Simulation summary

According to r²SCAN+rVV10, H2O adsorbed on a full inhibitor layer of benzotriazole (bound by benzotriazole + NH2* → C6H4N3* + NH3; 3.4 per nm²) on non-crystalline Si3N4 with 4.3 surface NH2 and 4.3 surface NH per square nanometer (1.16 nm² surface unit cell) (remark: one patch of a glass that a learned potential made; the slab has a lower form) has a change in the cell's dipole moment on adsorption (positive if its positive end points outward) of 0.00 e Å, a zero-point correction to the adsorption energy of 0.10 eV and a harmonic entropy of adsorption (250 °C, 1 bar) of -138 J/(mol K).